Simulation summary

vdW-DF2 run on monoclinic V₆C₅ (No. 12), (110) slab, film 12.5 angstroms in thickness (remark: doubtful: it includes the strain energy of another functional's geometry) finished: surface energy = 2.4 J m⁻²
DFT (r2SCAN) run on YBiSe (No. 129), (100) slab, film 4.2 angstroms in thickness finished: surface energy = 0.2 J m⁻²